First-principles data

## triniobium octabromide (Nb3Br8), 2D form
r²SCAN+SOC results
remark: doubtful
E_vac − E_F: 4.51 eV

## (11-20) rhombohedral CoCu6Al surface [R-3m, no. 166], 4.0-Å-thick slab
HSE results
E_vac − E_F: 4.46 eV

## Hf3Se4 [C2/m], (010) surface, 8.9 Å film
HSE results
E_vac − E_F: 3.88 eV

## (010) orthorhombic La5IrGa2 surface [Pbam, no. 55], 12.1-Å-thick slab
HSE results
E_vac − E_F: 2.61 eV

## Zr3RuZn2 [P-3m1], (10-10) surface, 12.0 Å film
r²SCAN results
E_vac − E_F: 3.80 eV

## (110) tetragonal Ti2TaZn surface [P4/mmm, no. 123], 6.8-Å-thick slab
r²SCAN results
remark: doubtful: the cells may differ in a second way, such as a distortion that only some of them made, so their differences needn't come from the stated change
E_vac − E_F: 4.45 eV

## MgY2Se3, slab cut parallel to the (001) plane, about 9 Å thick, orientation given in the ordered crystal's axes, with dysprosium in place of the outermost yttrium
PBEsol+U results
E_vac − E_F: 2.21 eV

## Ti2NbCN2 [I4mm], (110) surface, 6.4 Å film
GGA-PBEsol results
E_vac − E_F: 3.12 eV

## (101) tetragonal Co2Cu5 surface [I4/mmm, no. 139], 10.0-Å-thick slab
vdW-DF-cx results
E_vac − E_F: 4.25 eV

## HfPtAl [P-62m], (10-10) surface, 18.4 Å film
GGA-PBEsol results
E_vac − E_F: 4.12 eV

## (11-20) rhombohedral Ba2SrCa surface [R3m, no. 160], 6.2-Å-thick slab
HSE results
E_vac − E_F: 2.47 eV

## (10-10) trigonal Y2Pt4InAl surface [P-3m1, no. 164], 11.5-Å-thick slab
WC results
E_vac − E_F: 3.44 eV